According to optB88-vdW//r2SCAN+rVV10, MoO2Cl2 adsorbed on a full inhibitor layer of tris(dimethylamino)(methyl)silane (bound by SiMe(NMe2)3 + H* → SiC5H15N2* + C2H7N; 1.4 per nm²) on amorphous SiO₂ with 4.1 OH/nm² (1.45 nm² of surface per supercell) (remark: not checked against measurements; one patch of a glass that a learned potential made; the slab has a lower form) has a ΔE_ads for the molecularly adsorbed state (negative = stable) of -0.73 eV.